Simulation summary

| Formula | Symmetry | Case | Functional | Average volume per atom [Å³/atom] |
|---|---|---|---|---|
| Ni7B | R-3 | - | r2SCAN | 10.1 |
| Hf2S5 | P21/m | - | r2SCAN+rVV10 | 21.4 |
| Pt3AgO | Pmmm | - | r2SCAN | 14.9 |
| TiRuTeO7 | P212121 | - | r2SCAN+rVV10 | 10.9 |
| Ag3ZnO2 | P31m | - | r2SCAN | 14.4 |
| MgFe3Cu2Al4 | P4/mmm | - | r2SCAN+rVV10 | 12.8 |
| Al6O8(O2) | P-1 | - | r2SCAN | 8.6 |
| Nb5Se8 | C2/m | - | r2SCAN+rVV10 | 20.8 |
| Rh2GeS5 | Pnnm | - | r2SCAN+rVV10 | 17.8 |
| GdIn2O4 | P21/m | - | r2SCAN | 15.0 |
| BiRhRuO6 | P1 | - | r2SCAN+rVV10 | 11.7 |
| Rh2ZrS5 | P-1 | - | r2SCAN+rVV10 | 19.2 |
| B6P | Cmcm | - | r2SCAN | 8.7 |
| Pb3MnO4 | P63/m | - | r2SCAN+U+rVV10 | 20.4 |
| Au2Sc2SnS4 | C2/m | - | r2SCAN+rVV10 | 20.8 |
| Na4WSe4S | P212121 | - | r2SCAN | 27.3 |
| CuSc3O5 | P63/mmc | - | r2SCAN | 12.6 |
| TaCo3CuAs4 | P4/nmm | - | r2SCAN+rVV10 | 14.4 |
| Fe6Al9Ge | P4mm | - | r2SCAN | 12.6 |
| Ca3Zr4As3 | P4/nmm | - | r2SCAN | 23.4 |
| Li3Be2(PO4)F4 | I-4 | no spin | r2SCAN | 10.1 |
| Zr2VAl3 | P63/mmc | - | PBEsol | 17.4 |
| LiAlCr4S8 | F-43m | - | r2SCAN | 17.9 |
| Sm2ScCoNiSi3 | Cmc21 | - | r2SCAN | 18.3 |